[DFT-PBEsol] Heusler MnCo₂Si, with the lattice vectors of MnCo₂Ge: electronic density of states near the Fermi level (within about 0.2 eV) = 0.322 states/eV per atom, Fermi-surface average of v_F = 4.923 10⁵ m/s, spin polarisation in the vicinity of the Fermi level = 99.39 %, highest spin magnetic moment among all atomic sites = 2.902 μ_B [observed: unstrained MnCo2Si (L21, Fm-3m): ordered moment 3.6 μB (for Mn)]
[DFT-PBEsol] BaSrRu₂O₆ (space group Amm2, #38), uniaxial strain ε = +2.4% along [100]: electronic density of states near the Fermi level (within about 0.2 eV) = 0.666 states/eV per atom, strain-induced change in total energy = 5.364 meV per atom, uniaxial stress (tension positive) = 5.892 GPa
[DFT-PBE] In2AgSn (space group P-3m1): electronic density of states near the Fermi level (within about 0.2 eV) = 0.430 states/eV per atom
[LAK] Ti₂Al₃ (space group R-3m, #166), with the lattice vectors of Co₂Al₃: electronic density of states near the Fermi level (within about 0.2 eV) = 0.852 states/eV per atom